Computed values

Within HSE06 on r²SCAN+rVV10 geometries, Al-substituted m-phase ZrO2 (P21/c) with an Al cation fraction of 6.25% and a compensating O-vacancy fraction of 1.56% (coherent with the (001) plane of the polar phase at -2% biaxial strain, in its own most stable orientation, one SQS supercell (Zr30Al2O63)) (remark: not checked against measurements) is found to have a calculated band gap (counting any defect levels) of 5.2 eV. An In atom (neighbours O at 2.06, 2.07, 2.17 and 2.21 Å; nearest metal In at 2.93 Å; 1.86 Å from the defect) with the most spin in its sphere at an O vacancy (charge +1; the missing O was bonded to 2 In and 1 Zn; nearest metals In at 1.9 Å, In at 1.9 Å, Zn at 2.9 Å, Zn at 3.4 Å and Ga at 3.6 Å) in InGaZnO4 (amorphous) was studied in LAK on r²SCAN geometries (remark: a learned potential made the glass; this form is never the stable one in HSE06), where its net s spin on the atom (in its PAW sphere) equals 0.079 electrons, its net p spin on the atom (in its PAW sphere) equals 0.086 electrons and its net d spin on the atom (in its PAW sphere) equals 0.012 electrons. the Al(CH2CHCH2)(CH3)* fragmentation step giving Al(CH2CHCH2)* + CH3* on an IrAl(110) slab with an Al/Ir mixed termination was studied in harmonic transition-state theory on rev-vdW-DF2 (remark: this method missed its lab check on barriers; the saddle has no imaginary mode on a rigid slab), where its log10 of the forward rate constant in s⁻¹ (200 °C) equals 2.5, its log10 of the forward rate constant in s⁻¹ (300 °C) equals 4.3, its log10 of the forward rate constant in s⁻¹ (400 °C) equals 5.5 and its log10 of the backward rate constant in s⁻¹ (300 °C, per site at unit coverages) equals 8.2. palladium at the [1-10] tilt Σ3 (111) symmetric coincidence-site-lattice grain boundary in BCC Mo (0.69 nm² per solute atom) was studied in DFT (r2SCAN) (remark: only its sign was checked against measurements), where its Rice-Wang change in the work of separation per solute atom (negative if embrittling) (solute left where the cleavage finds it) equals -0.25 eV and its change in the work of separation per area (solute left where the cleavage finds it) equals -0.06 J/m². K_i in hexagonal La2O3 [#164] was studied in DFT (r2SCAN), where its distance from the K atom to its nearest neighbour, O (charge 0) equals 2.46 Å. Ag_i in tetragonal rutile SnO2 was studied in DFT (r2SCAN) (remark: the spin is unsure; a lower state may be missing), where its unpaired electrons (charge +3) equals 0.0, its unpaired electrons (charge +2) equals 1, its unpaired electrons (charge +1) equals 0.0 and its local moment on the Ag atom (charge +2, in its PAW sphere) equals 0.40 μB. Within rev-vdW-DF2, monoclinic Pt3Si is found to have a highest phonon frequency, without LO-TO splitting of 395 cm-1, a zero-point energy of 0.029 eV/atom and a vibrational entropy at 298 K per mole of formula units of 148.1 J/(mol K). Within optB88-vdW//rev-vdW-DF2, the reaction Sc(Me-amd)3(g) + 3/2 [AlH(CH3)2]2(g) → Al3Sc(s) + 3 CH3CHNCH3(g) + 3/2 C2H4(g) + 3 HCN(g) + 3 H2(g) + 3 CH4(g) (Me-amd: N,N'-dimethylacetamidinate) (remark: this method missed its lab check, putting depositions too far uphill) is found to have an electronic reaction energy of 9.08 eV, a reaction free energy with each gas at 1 bar (200 °C) of 1.44 eV, a reaction free energy with each gas at 1 bar (300 °C) of 0.02 eV and a reaction free energy with each gas at 1 bar (400 °C) of -1.38 eV. B at the Σ5 (210)[001] symmetric tilt grain boundary in fcc Cu (interstitial, 7.0 solute atoms per nm²) was studied in LAK + Landauer transport (remark: the same calculation in r2SCAN missed its lab check on pure metals' clean boundaries; may not be converged), where its specific resistance added to the clean boundary's equals 0.292 fΩ m², its specific resistance equals 0.437 fΩ m², its mean electron reflection probability equals 33.5 % and its Landauer conductance per area equals 0.7668 ×10¹⁵ S/m². Within detailed balance with unit sticking on r²SCAN+rVV10//rev-vdW-DF2, SiH2Cl2 on Si-terminated C54-TiSi2(111) (remark: the same calculation in rev-vdW-DF2 missed its lab check on binding energies; some starts fell apart, so it may be short-lived) is found to have a log10 of the desorption rate constant in s⁻¹ (200 °C) of 11.5, a log10 of the desorption rate constant in s⁻¹ (300 °C) of 12.2 and a log10 of the desorption rate constant in s⁻¹ (400 °C) of 12.8. Within scalar-relativistic r²SCAN, a neutral Sc atom interacting with a neutral In atom in vacuum (in the lowest electronic state located) (remark: the basis may hold a barely bound electron too tightly) is found to have a highest occupied orbital energy (0.25 Å apart) of -0.88 eV. The reaction butanal → butanal* (bound by its C and its O) on Cu2O(100) with 5.6 bridging OH per nm² (a model of copper's native oxide) (1.43 nm² cell) was studied in HSE06-D3(BJ)//r²SCAN+rVV10 (remark: r2SCAN+rVV10 missed its lab check on barriers), where its activation barrier (from the adsorbed state) equals 1.05 eV and its transition-state energy (relative to the separated reactants) equals 0.30 eV. Sn-doped tetragonal Hf0.5Zr0.5O2 (P42/nmc) with 12.5% of the cation sites substituted (σ = 0, single SQS configuration, Hf14Zr14Sn4O64) was studied in DFT-PBEsol (remark: the same calculation in r2SCAN+rVV10 missed its lab check), where its energy relative to the polar Pca21 phase equals 40.4 meV per formula unit. Within PBE0-D3(BJ)//ωB97X-D3(BJ), the gas-phase dissociative ionization e⁻ + Ti(MeCp)Br3 → Ti(MeCp)Br2⁺ + Br + 2 e⁻ (remark: not checked against measurements) is found to have a thermochemical threshold energy at 0 K of 10.45 eV. An O atom (bonded to 4 In; 2.77 Å from the defect) at an O vacancy (charge 0; the missing O was bonded to 3 In; nearest metals In at 1.7 Å, In at 2.0 Å, In at 2.1 Å, In at 3.7 Å and In at 3.7 Å) in amorphous In-Ga-O with In:Ga = 3:1 was studied in HSE06 on r²SCAN geometries (remark: such values missed their lab check; a learned potential made the glass; the structure isn't a minimum in HSE06; it may ionize in a larger cell), where its quadrupole coupling C_Q of ¹⁷O equals -2.94 MHz. an O vacancy with added S near the interface of amorphous SiO2 on amorphous InGaZnO4 (model 2) (2.3 Å into the amorphous InGaZnO4 from interface 1) was studied in DFT (r2SCAN) (remark: one site in one model; the defect moves or rebonds away from this site; an unsure charge correction; a lower structure may be missing; includes a wider rearrangement of the stack; not checked against measurements), where its binding energy (positive if bound) relative to a free S atom (charge +2 before and after) equals 1.42 eV and its binding energy (positive if bound) relative to a free S atom (Fermi level at the VBM of amorphous InGaZnO4) equals 1.42 eV. Within r²SCAN+rVV10, polar orthorhombic ZrO2 (space group 29) with cation-site Mg at 3.12% and compensating O vacancies on 1.56% of the O sublattice (coherent with the (111) plane of the polar phase at -3% biaxial strain, in its own most stable orientation, one SQS supercell (Zr31MgO63)) is found to have an effective coordination number of Mg of 5.5, a mean bond length of Mg of 2.071 Å, an effective coordination number of Zr of 6.7, a mean bond length of Zr of 2.122 Å, an effective coordination number of O of 3.4 and a mean bond length of O of 2.121 Å. Within rev-vdW-DF2, the reaction Ir(MeCp)* → Ir* + (MeCp)* on Ir(211) (remark: this method missed its lab check; DFT didn't follow the whole path; the saddle is mainly another motion than the bond's breaking) is found to have an activation barrier from the adsorbed reactant of 1.41 eV. The reaction O-H* + Ru(acac)3 → O-Ru(acac)2* + Hacac (Ru(acac)3 = tris(acetylacetonato)ruthenium) at a full inhibitor layer of bis(dimethylamino)dimethylsilane (bound by SiMe2(NMe2)2 + H* → SiC4H12N* + C2H7N; 2.1 per nm²), less one molecule per cell, on a-SiO2 (4.1 OH/nm²) (in-plane cell area 1.45 nm², pressure of the gas 10 Pa) was studied in transition-state theory on r²SCAN+rVV10 (remark: not checked against measurements; one patch of a glass that a learned potential made; the reference layer relaxed to a lower form; the slab has a lower form; with estimated vibrations), where its Arrhenius activation energy of the reaction from the adsorbed state (250 °C) equals 1.31 eV, its log10 of the prefactor of the reaction from the adsorbed state in s⁻¹ (250 °C) equals 10.6, its log10 of the rate constant of the reaction from the adsorbed state in s⁻¹ (250 °C) equals -2.0, its log10 of the reverse rate constant in s⁻¹ (250 °C) equals 7.1, its Arrhenius activation energy of desorption of the gaseous product (250 °C) equals 1.13 eV and its log10 of the prefactor of desorption of the gaseous product in s⁻¹ (250 °C) equals 17.7. Within DFT (r2SCAN), Ag_Si in 4H-SiC [#186] (4H polytype, neutral defect on the hexagonal Si site with 3 unpaired electrons) is found to have a distance from Ag to C (the 4 nearest C) of 2.14 Å and a stretching force constant between Ag and C (the 4 nearest C) of 5.9 eV/Å². the gas-phase dissociation RhMeCl2 → RhCl2 + CH3 was studied in r²SCAN-D4//ωB97X-D3(BJ) (remark: not checked against measurements; a ground state's spin is unsure), where its bond dissociation energy at 0 K equals 2.12 eV. An O atom (bonded to 2 In and 1 Ga; 3.37 Å from the defect) at an O vacancy holding one H (charge +1; as H on metal; the missing O was bonded to 2 Ga and 1 Zn; nearest metals Ga at 1.8 Å, Zn at 1.9 Å, Ga at 2.6 Å, Ga at 2.7 Å and Ga at 3.7 Å) in amorphous In-Ga-Zn oxide (In:Ga:Zn = 2:1:1) was studied in DFT (r2SCAN) (remark: not checked against measurements; a learned potential made the glass; without the cell's charged background, about 0.2 eV higher per unit of positive charge; with the core hole its sign may differ), where its initial-state O 1s binding-energy shift (relative to its element's mean in the defect-free film) equals 0.07 eV and its initial-state O 1s binding-energy shift (relative to the same atom without the defect) equals 0.05 eV. Within r²SCAN+rVV10, SiH3(NMe2) adsorbed on chlorinated rutile TiO2(110), with 2.6 terminal Cl and 2.6 bridging Cl per nm² (coverage 0.87 per nm², reacted: split into SiC2H8N (on O) and H (on O), 1 Si-H bond opened) (remark: not checked against measurements; electrons probably enter the slab's conduction band, so it's sensitive to the cell and method; depends on the slab's thickness; other products may be lower) is found to have a reactive adsorption energy from the gas (negative if exothermic) of -1.57 eV. the process AuBr3(g) + e⁻ → AuBr2⁺(g, rearranged) + Br(g) + 2e⁻ was studied in CCSD(T)//ωB97X-D3(BJ) (remark: not checked against measurements; a ground state's spin is unsure), where its thermochemical threshold energy at 0 K equals 11.05 eV.